Simulation summary

Task: estimate the r2SCAN result for LiGdHfO4 in Pbcm.
Answer: E_f -3.39 eV per atom